Simulation summary

* Si(100)-2×1 with the dangling bond of every dimer atom saturated by one H, etch step (*Si)2(*SiH)Si• + CH3Cl(g) → (*Si)2(*SiH)SiCl + CH3(g) (the dangling bond taking Cl from CH3Cl), supercell cross-section 1.18 nm²: HSE06-D3(BJ)//r2SCAN+rVV10 with a ωB97M-V cluster correction (remark: not checked against measurements) adsorption energy before reaction (negative if bound) -0.26 eV, reaction energy (from the separated reactants to the separated products) -0.56 eV, reaction energy (from the separated reactants to the adsorbed products, before desorption) -0.63 eV, desorption energy of the gaseous product 0.06 eV
* α-cristobalite SiO$_{2}$(101) at 4.9 NH$_{2}$/nm², etch step (*O)3SiF + HF(g) → (*O)2SiF2 + *OH (HF breaking the Si-O back bond), supercell cross-section 1.63 nm²: HSE06-D3(BJ)//r2SCAN+rVV10 (remark: not checked against measurements; the surface is metastable, as it has a lower form) adsorption energy before reaction (negative if bound) -0.63 eV, reaction energy (from the separated reactants to the product) 0.22 eV, reaction energy (from the separated reactants to the product, at the best site found) -0.37 eV
* H-covered Ge(100)-(2×1) at 1 ML (one H per dimer atom), reaction Ge-H* + ZrCp(NMe2)3 → Ge-Zr(C5H5)(NMe2)2* + HNMe2 (ligand exchange on a hydrogen-ended surface), periodic surface cell, 1.28 nm²: ωB97M-V//r2SCAN+rVV10 (remark: not checked against measurements) adsorption energy before reaction (negative if bound) -0.80 eV, reaction energy (from the separated reactants to the separated products) -0.74 eV, reaction energy (from the separated reactants to the adsorbed products, before desorption) -1.35 eV, desorption energy of the gaseous product 0.61 eV
* otherwise H-covered 3C-SiC(001)-2×1, reaction H(g) + Cl* → HCl(g) (abstraction by a radical) at a surface Si atom, a neighbouring Si bears H, 1.52 nm² cell: HSE06-D3(BJ)//r2SCAN+rVV10 (remark: not checked against measurements) adsorption energy before reaction (negative if bound) -0.04 eV, reaction energy (from the separated reactants to the separated products) 0.07 eV, reaction energy (from the separated reactants to the adsorbed products, before desorption) -0.08 eV, desorption energy of the gaseous product 0.15 eV
* In$_{2}$O$_{3}$(111) (bixbyite, Ia-3, fluorinated surface, 3.4 F/nm²), ligand transfer F* + SiCl4 → Cl* + SiFCl3, which hands Cl to a top In atom (originally bonded to 3 O and 3 F), 1.78 nm^2 surface supercell: ωB97M-V//r2SCAN+rVV10 (remark: not checked against measurements; the reagent may bind far more strongly at the surface's O) adsorption energy before reaction (negative if bound) -0.52 eV
* hydroxylated α-Al$_{2}$O$_{3}$(0001), with 15.3 bridging OH per nm², reaction O-H* + GeF4 → O-GeF3* + HF (first ligand exchange), slab area 1.37 nm² per cell: r2SCAN+rVV10 (remark: not checked against measurements) adsorption energy before reaction (negative if bound) -1.54 eV, reaction energy (from the separated reactants to the separated products) -0.46 eV, reaction energy (from the separated reactants to the separated products, at the best site found) -1.07 eV, reaction energy (from the separated reactants to the adsorbed products, before desorption) -1.14 eV, desorption energy of the gaseous product 0.68 eV
* otherwise uncovered (110) surface of GaAs, reaction AsH2C(CH3)3(g) + CH3* → AsHC(CH3)3* + CH4(g) (exchange with a surface group; the molecule's H atom bonds to the surface group's C atom, and the rest of the molecule stays on the surface) at a surface Ga atom, H bonded to a neighbouring As, A = 1.35 nm² per cell: ωB97M-V//r2SCAN+rVV10 (remark: not checked against measurements) adsorption energy before reaction (negative if bound) -1.14 eV, reaction energy (from the separated reactants to the separated products) -0.88 eV, reaction energy (from the separated reactants to the separated products, at the best site found) -0.96 eV, reaction energy (from the separated reactants to the adsorbed products, before desorption) -1.14 eV, desorption energy of the gaseous product 0.26 eV
* pristine MgO(100) surface, ligand transfer O* + Hacnac → O-H* + acnac* (acnac = 4-iminopent-2-en-2-olate), which hands acnac to a top Mg atom (originally bonded to 5 O), 1.41 nm^2 surface supercell: HSE06-D3(BJ)//r2SCAN+rVV10 (remark: not checked against measurements) adsorption energy before reaction (negative if bound) -1.29 eV, reaction energy (from the separated reactants to the product, in the surface's lowest form found) -1.16 eV
* GaN(0001) with 0.75 ML F (relative to top-layer Ga), etch step *GaF2 + HF(g) → *GaF2-F + H (on 1 N) (HF splitting its H-F bond), 1.05 nm^2 surface supercell: RPBE//r2SCAN+rVV10 (remark: not checked against measurements; the polar slab has an unscreened field) adsorption energy before reaction (negative if bound) -0.53 eV
* β-Si$_{3}$N$_{4}$(0001) with NH$_{2}$ and NH coverages of 6.0 and 6.0 nm⁻², etch step (*N)2(*NH)Si(OCH3) + HCl(g) → (*N)2SiCl(OCH3)···*NH2 (HCl adding across the Si-N back bond (to *NH)), supercell cross-section 1.50 nm²: HSE06-D3(BJ)//r2SCAN+rVV10 (remark: not checked against measurements; a proton is already shared or passed in the adsorbed state) adsorption energy before reaction (negative if bound) -1.10 eV
* amorphous AlOF, ligand transfer F* + CCl4 → Cl* + CFCl3, which hands Cl to a top Al atom (originally bonded to 4 F and 2 O), 1.39 nm² cell: RPBE//r2SCAN+rVV10 (remark: not checked against measurements; one site of one small amorphous model; the starting site has a lower form) adsorption energy before reaction (negative if bound) 0.31 eV, reaction energy (from the separated reactants to the separated products) 0.21 eV, reaction energy (from the separated reactants to the adsorbed products, before desorption) 1.68 eV
* Si0.5Ge0.5(100)-(2×1), with one F on each dimer atom, etch step (*Si)2(*SiF)GeF + HF(g) → (*Si)2GeF2 + *SiHF (HF breaking the Ge-Si dimer bond), at a site where one Ge atom starts bonded to F at 1.74, Si at 2.40, Si at 2.41, Si at 2.46 Å, 1.22 nm² cell: RPBE//r2SCAN+rVV10 (remark: not checked against measurements; one random arrangement of the alloy) adsorption energy before reaction (negative if bound) -0.11 eV
* hydroxylated β-Ga$_{2}$O$_{3}$ substrate, (010) face, OH site density 5.8 nm^-2 (terminal) and 5.8 nm^-2 (bridging), reaction O-H* + WF6 → O-WF5* + HF (first ligand exchange), periodic surface cell, 1.37 nm²: rev-vdW-DF2//r2SCAN+rVV10 (remark: not checked against measurements; a more strongly bound state lies off this path) adsorption energy before reaction (negative if bound) -0.76 eV
* LiF(100), ligand transfer F* + CH3COOH → CH3COO* + HF, which hands CH3COO to a top Li atom (originally bonded to 5 F), 1.18 nm² cell: r2SCAN+rVV10 (remark: not checked against measurements) adsorption energy before reaction (negative if bound) -0.67 eV